{"formula": "NiFe₅Pt₂", "sg": "Cmmm, no. 65", "xc": "MACE-MPA-0 (machine-learned potential)", "V/N [Å³/atom]": 13}
{"formula": "W₂MoO₉", "sg": "P3̄m1, no. 164", "case": "-1.6% uniaxial strain along [0001]", "xc": "PBE", "remark": "doubtful: the gap is so narrow that the bands may be inverted", "hole effective mass (harmonic mean over directions) [m_e]": 1.671}
{"formula": "AuBiAsCl", "sg": "R3m, no. 160", "xc": "SevenNet-0+D3(BJ) (machine-learned potential)", "V/N [Å³/atom]": 29}
{"formula": "MgO (magnesium monoxide)", "sg": "R3̄m, no. 166", "xc": "PBEsol", "electron effective mass [m_e]": 0.40}
{"formula": "GaAlO₃", "sg": "Cm, no. 8", "case": "+1.6% biaxial strain in the (001) plane", "xc": "PBE", "maximum distance from Ga to its first-shell neighbors [Å]": 2.133, "relative change in the (001) interplanar spacing [%]": -0.816}
{"formula": "LiCuInS₃", "sg": "Imm2, no. 44", "xc": "PET-MAD-S 1.6 (machine-learned potential)", "formation energy per atom [eV atom⁻¹]": -0.5}
{"formula": "KNa₂AuO₂", "sg": "I4mm, no. 107", "xc": "PBEsol", "ρ [g/cm^3]": 4.777, "mean nearest-neighbour distance [Å]": 2.196, "a-axis length [Å]": 4.435, "lattice constant c [Å]": 11.10, "mean Au-site bond distance (CN = 2) [Å]": 1.999}
{"formula": "Co₃NiSi₈", "sg": "R3̄m, no. 166", "xc": "WC", "DOS near EF (about ±0.4 eV) [states/eV per atom]": 0.265}
{"formula": "Hf₃Ti₄N₇", "sg": "R3̄m, no. 166", "xc": "LDA", "computed energy gap [eV]": 0.0}
{"formula": "PtGe2", "sg": "Pnnm", "case": "+2% biaxial strain in the (001) plane, other dimensions held", "xc": "r2SCAN", "mean nearest-neighbour distance [Å]": 2.559, "minimum first-shell distance around Ge [Å]": 2.556, "maximum distance from Ge to its first-shell neighbors [Å]": 2.577}
{"formula": "TiSn2SSe5", "sg": "P3m1", "case": "+1.5% uniaxial strain along [11-20]", "xc": "r²SCAN+D3(BJ)", "computed energy gap [eV]": 0.3}
{"formula": "CdZnGa₄O₈", "sg": "F4̄3m, no. 216", "case": "+1% uniaxial strain along [001]", "xc": "GFN1-xTB (tight binding)", "V/N [Å³/atom]": 12}
{"formula": "SiGe₅N₈", "sg": "R3̄m, no. 166", "xc": "r2SCAN", "electron effective mass [m_e]": 0.39}
{"formula": "Ga₂Al₃P₃As₂", "sg": "Cm, no. 8", "xc": "PBE", "V/N [Å³/atom]": 22}
{"formula": "Al3P2As", "sg": "P3m1", "xc": "GW (G0W0@PBE)", "computed energy gap [eV]": 2.0}
{"formula": "hexagonal Ni2In", "sg": "P63/mmc", "xc": "LDA", "DOS near EF (about ±0.2 eV) [states/eV per atom]": 0.635}